Simulation summary

## Hg4BeTe5, (010) slab, thickness: approx. 9 Å, indexing: ordered cell, substitution: Se for outermost Te
HSE06 hybrid DFT results
ionization potential: 5.65 eV

## SnCu2Cl6 [R-3], isolated sheet, N = 2 layers
r2SCAN+D3(BJ) results
ionization potential: 6.03 eV

## MnAs2F12, Va_F^0 defect (site 5 of 6) in a sheet, supercell size: 45 atoms
HISS results
ionization potential: 8.49 eV

## ZnAs2 [P21/c], (001) surface, 11.7 Å film
HSE06 hybrid DFT results
ionization potential: 5.35 eV

## Ti2GeO6 [P4_2/mnm], (001) surface, film thickness 17.6 Å
r2SCAN meta-GGA results
ionization potential: 6.15 eV

## Sn2Zn2GeO8 [C2/m], (100) surface, film thickness 10.4 Å
DFT (PBEsol) results
ionization potential: 7.30 eV

## AlGaS3, Va_S^0 defect (next to 3 Al and 1 Ga) in a sheet, supercell size: 20 atoms
mTASK results
remark: doubtful
ionization potential: 6.46 eV

## Bi3SbSe6 [P21/m], (010) surface, 4.1 Å film
r2SCAN meta-GGA results
ionization potential: 5.41 eV

## Ag2SeO4 [Fddd], (001) surface, film thickness 15.7 Å
r2SCAN+D3(BJ) results
ionization potential: 6.45 eV

## Cd5S3Te2 [Imm2], (100) surface, film thickness 6.5 Å
DFT-LDA results
ionization potential: 5.79 eV

## AuKC2 [P4/mmm], (110) surface, film thickness 6.0 Å
BEEF-vdW results
ionization potential: 5.25 eV

## Cu2SiS2Se [Imm2], (010) surface, film thickness 16.5 Å
r2SCAN meta-GGA results
ionization potential: 4.65 eV

## CdZn3Te4 [R3m], (11-20) surface, 4.4 Å film
r2SCAN meta-GGA results
ionization potential: 5.64 eV

## SnPb4SeTe4 [I4mm], (110) surface, film thickness 9.5 Å
HSE06 hybrid DFT results
ionization potential: 4.62 eV

## BiInS, isolated sheet
HISS results
ionization potential: 5.32 eV

## BaTeI [Immm], (010) surface, 6.5 Å film
r2SCAN meta-GGA results
ionization potential: 5.25 eV

## In2Al3P3Sb2 [R3m], (11-20) surface, 4.2 Å film
HLE16 results
ionization potential: 6.60 eV

## Lu2Te3 [R-3], (11-20) surface, film thickness 11.0 Å
optB88-vdW results
ionization potential: 5.67 eV

## Pb2HgSr4 [R-3m], (0001) surface, film thickness 9.2 Å
HSE06 hybrid DFT results
ionization potential: 2.68 eV

## TlF, (010) slab, thickness of about 9 Å, with substitution of the outermost Tl by Cs
rVV10 results
ionization potential: 4.43 eV

## Al2GaN3 [P31m], (10-10) surface, film thickness 4.7 Å
DFT (PBEsol) results
ionization potential: 5.50 eV

## IrCuS2 [C2/m], (100) surface, film thickness 11.7 Å
HSE06 hybrid DFT results
ionization potential: 4.25 eV

## AlYCO [P6_3mc], (11-20) surface, film thickness 6.9 Å
DFT (PBEsol) results
ionization potential: 3.58 eV

## InAs [P42/mnm], (001) surface, 10.8 Å film
mTASK results
ionization potential: 4.94 eV
experiment: InAs (F-43m): ionisation energy = 5.3 eV (photoemission threshold)